First-principles data

| compound | symmetry | case | functional | formation energy per atom [eV per atom] |
|---|---|---|---|---|
| La<sub>6</sub>LuSc | Pmm2, #25 | (1+1) SL | PBEsol | 0.06 |